HSE06 ΔSCF gives an O atom (bonded to 2 Si at 1.61 to 1.62 Å with an angle of 141°; 2.0 Å from the defect's centre; 1.8 Å into the amorphous SiO2 from the interface) at a Si dangling bond (backed by two O and one Si) with added F (charge 0; 1.7 Å into the amorphous SiO2 from the interface) in a stack of SiO$_2$-on-silicon system with (110) substrate orientation (remark: atoms' shifts narrowly missed their lab check; one small model of the interface) an oxygen 1s binding energy minus its average over the interior of the amorphous SiO$_2$ lacking the defect of -0.42 eV.

HSE06 ΔSCF on r2SCAN+rVV10 geometries gives an O atom (bonded to O and 2 Hf of the surface) of adsorbed atomic O on amorphous HfO2 with 6.7 F per nm² (coverage 0.84 per nm²) (remark: not checked against measurements; one small patch, and a learned potential made the glass; the surface is metastable, as it has a lower form; a bond of the surface opens; less sure, as electrons probably drifted into a level that the hole pulls down) an oxygen 1s core-electron binding energy shift (ΔCEBE) from O bonded to 2 H in gaseous H$_2$O of -2.10 eV.

PBEsol ΔSCF on HSE06 geometries gives an O atom (bonded to 3 Si at 1.72 to 1.83 Å; 4.4 Å from the defect's centre; 3.5 Å into the amorphous SiO2 from the interface at the C face (000-1) of 4H-SiC) at an O vacancy (charge +2; 4.3 Å into the amorphous SiO2 from the interface at the C face (000-1) of 4H-SiC) in a stack of nitrided SiO2 on the polar faces of 4H-SiC (remark: atoms' shifts narrowly missed their lab check; one small model of the interface; atoms move off their sites) an oxygen 1s binding energy minus its average over the interior of the amorphous SiO$_2$ lacking the defect of 3.09 eV, an initial-state (IS) core-level shift ΔE$_{IS}$ of O 1s, with the mean binding energy inside the defect-free amorphous SiO$_2$ taken as zero of 3.38 eV and an O 1s binding energy shift arising from final-state effects, relative to the average line inside the amorphous SiO$_2$ in the absence of the defect of -0.29 eV.

PBEsol ΔSCF on HSE06 geometries gives an O atom (bonded to 2 Hf at 1.94 to 1.97 Å with an angle of 136°; 2.4 Å from the defect's centre; 7.0 Å into the amorphous HfO2 from the interface) at an O vacancy (charge 0; 5.3 Å into the amorphous HfO2 from the interface) in a stack of HfO$_2$-on-silicon system with (001) substrate orientation (remark: atoms' shifts narrowly missed their lab check; one small model of the interface) an oxygen 1s binding energy minus its average over the interior of the amorphous HfO$_2$ lacking the defect of -0.77 eV, an initial-state (IS) core-level shift ΔE$_{IS}$ of O 1s, with the mean binding energy inside the defect-free amorphous HfO$_2$ taken as zero of -0.55 eV and an O 1s binding energy shift arising from final-state effects, relative to the average line inside the amorphous HfO$_2$ in the absence of the defect of -0.22 eV.

LAK ΔSCF on r2SCAN geometries gives an O atom (neighbours Ga at 1.91 Å (which has 4 O), Ga at 2.02 Å (5 O), Zn at 2.24 Å (4 O), In at 2.26 Å (6 O); 2.18 Å from the defect) at an O vacancy holding one H (charge +1; as H on metal; the missing O was bonded to 2 Ga and 2 Zn; nearest metals Zn at 1.7 Å, Ga at 1.9 Å, Ga at 2.3 Å, Zn at 2.4 Å and Ga at 3.4 Å) in amorphous In-Ga-Zn oxide (In:Ga:Zn = 1:3:2) (remark: not checked against measurements; a learned potential made the glass; without the cell's charged background, about 0.2 eV higher per unit of positive charge) an O 1s core-level binding energy shift relative to the O average in the defect-free film of -0.23 eV.

PBEsol ΔSCF on HSE06 geometries predicts that an O atom (bonded to 1 H at 0.96 Å, 1 Ga at 2.07 Å, 1 In at 2.21 Å and 1 Zn at 2.29 Å; bonded to the added H; 0.9 Å into the amorphous InGaZnO4 from the interface) at an O vacancy with added H (charge +3; 0.4 Å into the amorphous InGaZnO4 from the interface) in a stack of amorphous Al2O3 on amorphous InGaZnO4 (remark: atoms' shifts narrowly missed their lab check; one small model of the interface; includes a wider rearrangement of the stack; an unsure alignment; atoms move off their sites; the passivant doesn't stay bonded at the defect) has an oxygen 1s binding energy minus its average over the interior of the amorphous InGaZnO$_4$ lacking the defect of 2.01 eV, an initial-state (IS) core-level shift ΔE$_{IS}$ of O 1s, with the mean binding energy inside the defect-free amorphous InGaZnO$_4$ taken as zero of 1.23 eV and an O 1s binding energy shift arising from final-state effects, relative to the average line inside the amorphous InGaZnO$_4$ in the absence of the defect of 0.78 eV.

LAK ΔSCF on r2SCAN geometries gives an O atom (neighbours Ga at 1.91 Å (which has 4 O), In at 2.10 Å (5 O), In at 2.17 Å (6 O), Zn at 2.19 Å (5 O); 2.64 Å from the defect) at an O vacancy holding one H (charge -1; as H on metal; the missing O was bonded to 1 In, 2 Ga and 1 Zn; nearest metals Ga at 1.6 Å, Ga at 1.8 Å, Zn at 2.5 Å, In at 2.8 Å and Ga at 3.3 Å) in a-In–Ga–Zn–O with cation ratio In:Ga:Zn = 2:3:1 (remark: not checked against measurements; a learned potential made the glass; metals trap two of the electrons, and in HSE06 such forms are almost never as stable as charge +1; without the cell's charged background, about 0.2 eV higher per unit of positive charge) an O 1s core-level binding energy shift relative to the O average in the defect-free film of -0.96 eV.

r2SCAN ΔSCF predicts that an O atom (bonded to 2 Hf at 1.92 to 2.12 Å and 1 Mg at 1.95 Å; bonded to the added Mg; 3.4 Å into the monoclinic HfO2(001) from the electrode's outer plane) at Mg on Hf's site (2.9 Å into the monoclinic HfO2(001) from the electrode's outer plane) in a stack of monoclinic HfO$_2$(001) sandwiched between Ti$_3$AlC(001) electrodes (remark: atoms' shifts narrowly missed their lab check; one small model of the interface; the stack's own moments are left out; the shift's zero is unsure by a few tenths of an eV) has an O 1s BE shift (zero at the mean line of defect-free monoclinic HfO$_2$(001), 3–5.5 Å from the metal) of -0.69 eV.

HSE06 ΔSCF predicts that an O atom (bonded to 1 H at 0.97 Å and 2 Hf at 2.00 to 2.30 Å; bonded to the added H; 0.2 Å into the monoclinic HfO2 from the interface) at interstitial H (charge +1; 0.5 Å into the amorphous SiO2 from the interface) in a stack of monoclinic HfO2(001) on amorphous SiO2 (remark: atoms' shifts narrowly missed their lab check; one small model of the interface) has an O 1s core-level shift relative to the same atom in the defect-free structure of 2.93 eV.

HSE06 ΔSCF on r2SCAN geometries gives an O atom (neighbours Ga at 1.86 Å (which has 4 O), Ga at 1.87 Å (4 O), Ga at 1.91 Å (4 O)) in amorphous gallium zinc oxide with an atomic Ga:Zn ratio of 2:1 (defect-free, quenched sample 7) (remark: not checked against measurements; a learned potential made the glass) an O 1s core-level binding energy shift relative to the O average in the defect-free film of 0.39 eV.

HSE06 ΔSCF on r2SCAN geometries gives a hafnium-for-lanthanum substitution adjacent to an yttrium-for-lanthanum substitution (Hf$_{\mathrm{La}}$–Y$_{\mathrm{La}}$) in A-La$_2$O$_3$ (charge +1, on the O site with 4 La at 2.37 to 2.45 Å, atom: O with 1 Hf at 2.16 Å, 1 Y at 2.54 Å and 3 La at 2.62 to 3.00 Å, 2.2 Å from the defect) (remark: such values missed their lab check) an O 1s BE shift referenced to the same crystallographic site in the pristine host of 0.53 eV and an O 1s core-level binding energy shift relative to the average over O sites in the perfect crystal of 0.27 eV.